{"compound": "Ca₂MgAu₄Sn₃", "space_group": "P-4m2", "method": "DFT (r2SCAN)", "shortest Au–Sn bond length [Å]": 2.64, "shortest Mg–Au bond length [Å]": 2.74, "shortest Ca–Sn bond length [Å]": 3.40}